According to WC, Ag2InGaO4 [P2/m, #10] (periodic 1/1 multilayer) has a hole effective mass (harmonic mean over directions) of 0.716 m0. At the DFT (PBEsol) level, MoCoNi3 [Cm] shows a net magnetic moment μ of 0.17 μB per atom. At the MACE-MPA-0 (machine-learned potential) level, Na2TiCrSe4 [P2/m, #10] shows a VRH shear modulus G of 25.69 GPa, an isotropic Young's modulus in the Voigt–Reuss–Hill (VRH) scheme of 64.62 GPa, a ν (Hill average) of 0.258, a polycrystalline longitudinal elastic wave velocity vl of 4.202 km s⁻¹, a transverse sound velocity vt of the polycrystalline aggregate of 2.401 km s⁻¹ and a θD from elastic constants of 285.6 K. At the SOGGA level, SnTe2 [P63mc] shows a mean atomic volume of 29.6 Å³/atom.